When the reaction Rh(MeCp)* → Rh* + (MeCp)* on Rh(211) is calculated with RPBE//rev-vdW-DF2, the activation barrier relative to the adsorbed reactant is 0.61 eV.
We ran optB86b-vdW on the AbA BcB CbC BcB polytype of 4-layer MoSe2 (sites lettered from the bottom, anions in capitals) (remark: not checked against measurements) and found that its interlayer spacing between layers 1 and 2 from the bottom (nearest atomic planes) is 3.166 angstrom, its interlayer spacing between layers 2 and 3 from the bottom (nearest atomic planes) is 3.174 angstrom and its interlayer spacing between layers 3 and 4 from the bottom (nearest atomic planes) is 3.173 angstrom.
We ran HSE06-D3(BJ)//r2SCAN+rVV10 on the reaction C2H5* → H* + C2H4(g) (β-hydride elimination; the group's β H atom goes to the C atom that bore the alkyl) at two neighbouring top atoms (C-C2H5 and C-H) on 4H-polytype SiC(000-1) otherwise covered by H (0.98 nm² cell) (remark: not checked against measurements) and found that its net reaction energy to the desorbed, separated products is 1.04 eV, its ΔEr to the adsorbed product state, prior to desorption is 0.82 eV and its energy needed to release the adsorbed product into the gas phase is 0.22 eV.
We ran r2SCAN+rVV10//rev-vdW-DF2 on SiH2Cl(ads) → SiH2(ads) + Cl(ads) on NiSi(111) with mixed Ni/Si termination (remark: not checked against measurements) and found that its reaction energy with each species adsorbed separately is -0.61 eV.
When a Zn atom (bonded to 4 O; 2.70 Å from the defect) at interstitial H (charge +1; as a hydroxyl; nearest metals Zn at 2.5 Å, Zn at 2.5 Å, Zn at 2.6 Å, Zn at 2.7 Å and Zn at 2.8 Å) in amorphous In-Zn mixed oxide with a molar In-to-Zn ratio of 1:5 is calculated with HSE06 on r2SCAN geometries (remark: such values missed their lab check; a learned potential made the glass; includes a lasting rearrangement of the glass), the ⁶⁷Zn quadrupole coupling constant (C_Q) is 31.7 MHz.
When interstitial As in diamond cubic Si in Fd-3m (charge +1, no free-carrier scattering) is calculated with PBEsol (partly with r2SCAN force constants) + T-matrix and Boltzmann transport (remark: the same calculation in r2SCAN missed its lab check on dopants that give free carriers; from a small supercell, whose images affect the defect strongly), the defect concentration for a 10% reduction in lattice thermal conductivity at room temperature is 2.7e+18 cm⁻³ and the defect concentration for a 50% reduction in lattice thermal conductivity at room temperature is 5.7e+19 cm⁻³.
We ran r2SCAN+rVV10 on (001)-oriented polar orthorhombic Hf0.5Zr0.5O2 (space group Pca2_1) between short-circuited titanium-terminated TiN(111) electrodes (4 cation planes thick, ordered alloy, rock-salt TiN strained to fit the film, abrupt single-domain model, polarization counted from cubic fluorite, polarity named as it started) (remark: not checked against measurements) and found that its mean out-of-plane polar shift between the cation and anion sublattices in the bulk is 0.29 angstrom.
We ran PBEsol on rescaled r2SCAN geometries on a self-supporting film (orientation (100), thickness 0.44 nm) of CoSi in P2_13, #198 (8 atomic layers, both faces Co/Si-terminated and cut 1.32 Å above the next Co/Si layer, 300 K, current along the less conductive in-plane <100> axis) (remark: not checked against measurements; functionals differ widely on its moments) and found that its ballistic electrical conductance per unit width with a rigid -0.2 eV shift of the Fermi level is 2.92 G₀/nm, its ballistic electrical conductance per unit width with a rigid -0.1 eV shift of the Fermi level is 3.28 G₀/nm, its ballistic electrical conductance per unit width with a rigid +0.1 eV shift of the Fermi level is 2.74 G₀/nm and its ballistic electrical conductance per unit width with a rigid +0.2 eV shift of the Fermi level is 2.50 G₀/nm.